Ta5Nb2 [I4/mmm]; r²SCAN; dip position in the reflection spectrum: 560 nm; reflectance at the dip: 41 %